Calculated properties

Calculations on Mg2As2O7·2H2O (P2_1/c, No. 14) with HSE06 yield a calculated electronic band gap of 5.81 eV.

With HSE06, we obtain for Ag2HgGeTeS3 (Cm, No. 8) a calculated electronic band gap of 0.83 eV.